Computed values

With DFT-PBE, we obtain for molybdenum (P6$_{3}$/mmc, hexagonal) a D$_{calc}$ of 9.884 g cm⁻³, a ⟨d$_{NN}$⟩ of 2.759 Å, a lattice parameter a of 2.759 Å, a lattice constant c of 4.892 Å and a mean Mo-site bond distance (CN = 12) of 2.839 Å. Measurements on Mo (bc cubic, Im-3m) find a density of 10.2 g/cm³ (293 K).

With DFT (LDA), we obtain for aluminium antimonide (biaxial ε$_{∥}$ = +1.5%, (001) plane) a D$_{calc}$ of 4.231 g cm⁻³, a ⟨d$_{NN}$⟩ of 2.667 Å, a shortest Al–neighbor distance in the first coordination shell of 2.667 Å, a largest Al–ligand distance in the first coordination shell of 2.667 Å and a strain along the (001) plane normal of -1.527 %. As measured, unstrained AlSb (sphalerite, F-43m) has a density of 4.218 g/cm³.

Calculations on Ag (I4/mmm) with DFT-PBE yield a D$_{calc}$ of 9.959 g cm⁻³, a ⟨d$_{NN}$⟩ of 2.863 Å, a lattice parameter a of 3.394 Å, a lattice constant c of 3.123 Å and a min. NN distance for Ag of 2.863 Å. In experiments on Ag (cubic close-packed, Fm-3m), the density is 10.5 g/cm³.

Calculations on titanium(III) bromide (R-3, rhombohedral) with rev-vdW-DF2 yield a D$_{calc}$ of 4.453 g cm⁻³, a ⟨d$_{NN}$⟩ of 2.574 Å, a lattice parameter a of 6.324 Å, a lattice constant c of 18.58 Å and a mean Ti-site bond distance (CN = 6) of 2.575 Å. Experiment gives it a density of 4.24 g/cm³ (rhombohedral, X-ray diffraction) and a = 6.47, c = 18.65 Å (α, 298 K).